Computed values

LDA predicts that Li5PS4Cl2 (space group Amm2, No. 38) has a calculated energy gap of 2.54 eV.